DFT results

baddeleyite-type hafnium oxide, N_O–Nb_Hf pair, minimum-energy configuration at every charge state by HSE06 hybrid DFT (remark: not checked against measurements) => defect relaxation volume in charge state -1 at E_F = E_VBM 0.4 Å³, ΔV_rel (q = -1, E_F = E_C) 0.3 Å³
wurtzite GaN (P63mc), Li on Ga's site next to interstitial Be, in its lowest form at each charge by HSE06 hybrid DFT (remark: not checked against measurements) => defect relaxation volume in charge state +1 at E_F = E_VBM 2.4 Å³, ΔV_rel (q = +1, E_F = E_C) 8.5 Å³, formation energy shift per percent of tensile biaxial (001) strain, q = +1, at E_F = E_V -71 meV/%, dE_f/dε for uniaxial stress ∥ [100] (ε > 0 in tension, q = +1, E_F = E_VBM, min. over orientations) -43 meV/%, max. dE_f/dε over orientations (uniaxial stress ∥ [100], tensile ε > 0, q = +1, E_F = E_VBM) 14 meV/%